Within transition-state theory on optB88-vdW//r²SCAN+rVV10 (no better than guessing on published processes), the initial uptake of tricarbonyl(trimethylenemethane)ruthenium after the inhibitor 3-hexyne (100 Pa; a layer with a one-molecule gap in each cell wherever it stays) on clean (110) surface of tungsten in comparison with amorphous SiO2 bearing 4.1 OH per square nanometer (precursor pressure of 10 Pa) (remark: r2SCAN+rVV10 missed its lab check on sticking probabilities; first steps on ideal surfaces, not a film's selectivity; one patch of a glass that a learned potential made; the reference surface relaxed to a lower form; the slab has a lower form; this approach missed its lab check on selectivity; uptake on W(110) is rough) is found to have a log10 of the uptake rate ratio of W(110) to SiO2 at 150 °C of -0.4.